First-principles data

Compound & Symmetry & Case & Method & Result \\
\hline
Nb4GeSe8 & C2/m & atomically thin sheet, layer number N = 1 & rVV10 & theoretical band gap 0.0 eV \\
SrAuP & Immm & (100) surface, 4.3 Å film & r²SCAN+SOC & theoretical minimum direct energy gap 0.837 eV \\
Ce2N2Se & P-3m1 & (10-11) surface, 12.1 Å film & hybrid DFT (HSE06) & theoretical band gap 1.6 eV \\
Au4InSb & P2/c & Ni-on-Au substitution (NiAu) (site 1 of 2), 1 of 16 replaced & DFT-PBEsol & density of electronic states g(E) within roughly 0.4 eV on either side of the Fermi level 0.369 states/eV per atom \\
Ge6S3Se2Te & Cm & P-on-Se substitution (PSe) (site 2 of 2), 1 of 6 replaced & DFT (r2SCAN) & theoretical E_LUMO − E_HOMO 0.000 eV \\
Ag3CuZn12 & P4/mmm & - & r²SCAN+rVV10 & density of electronic states g(E) within roughly 0.4 eV on either side of the Fermi level 0.253 states/eV per atom \\
Rh4Al & I4/m & Sn-on-Al substitution (SnAl), doped with 25% tin & optPBE-vdW & density of electronic states g(E) within roughly 0.4 eV on either side of the Fermi level 1.010 states/eV per atom \\
Mg4PdBi & C2/c & neutral Bi vacancy, 24-atom cell & optB88-vdW & density of electronic states g(E) within roughly 0.4 eV on either side of the Fermi level 0.340 states/eV per atom \\